PBEsol gives MgZrRuIn [F-43m] a formation energy from the elements of -0.18 eV atom⁻¹. MACE-MPA-0 (machine-learned potential) gives YIn2N3 [P-3m1] a formation energy from the elements of -0.39 eV atom⁻¹. r2SCAN+rVV10 predicts that trigonal GeSn2SSe2 [P3m1] has a formation energy from the elements of -0.36 eV atom⁻¹. PBE predicts that Al3B5C [Amm2] has a formation energy from the elements of 0.12 eV atom⁻¹. vdW-DF gives hexagonal HgSnN2 (mercury tin nitride) [P-6m2] a formation energy from the elements of 0.89 eV atom⁻¹. PET-OMat-S (machine-learned potential) predicts that α-nickel(II) sulfide [P63/mmc] has a formation energy from the elements of -0.28 eV atom⁻¹. Measurements on it find a formation enthalpy of -92.8 kJ/mol (NiAs type, 298 K). LDA gives hexagonal intermetallic TiIn [P-6m2] (remark: doubtful: it includes the strain energy of another functional's geometry) a formation energy from the elements of -0.04 eV atom⁻¹. LDA predicts that trigonal Mo2WS5Se [P3m1] (remark: doubtful: it includes the strain energy of another functional's geometry) has a formation energy from the elements of -1.07 eV atom⁻¹.